[Boltzmann equation in the hybrid HSE06] KZnGa3P4 (space group R3m), temperature: 300: Tr(κph)/3 at room temperature at the HSE06 level = 9.3 W m⁻¹ K⁻¹, min. principal κL (300 K, BTE, HSE06) = 1.81 W m⁻¹ K⁻¹, ratio of κL along the most conductive direction to that along the least conductive at room temperature (Boltzmann transport, HSE06) = 7.22, mean ratio of phonon linewidth to phonon frequency at room temperature from the Boltzmann equation with HSE06 force constants = 0.92 %, relative weight of the Wigner coherence term in κ_lat at room temperature (BTE with the HSE06 hybrid functional) = 1.07 %
[DFT-r2SCAN] Zr3ON(10-11) surface (space group R-3): E_surf = 1.88 J/m²
[DFT-HSE06] Zn2Pt3O8 (space group C2/m): calculated smallest valence-to-conduction band separation at the same k-point = 2.68 eV
[DFT-r2SCAN] Ru4AlGe3 (space group P4/mmm): r2SCAN resistivity of a square wire of width 8 nm at room temperature, including any spin-orbit correction = 17.9 uOhm cm, electron Drude lifetime τD at room temperature from r2SCAN, with spin–orbit correction if any = 16.5 fs, electrical resistivity due to phonon scattering at 77 K in the Ziman approximation, using r2SCAN with any correction for spin-orbit interaction = 1.41 uOhm cm, unscreened plasma frequency (r2SCAN, spin-orbit corrected where applicable) = 6.17 eV, d ln ρe-ph/dT at room temperature (r2SCAN, SOC-corrected where applicable) = 0.356 % per K, resistivity anisotropy ρ_max/ρ_min (r2SCAN, with any spin-orbit correction) = 1.24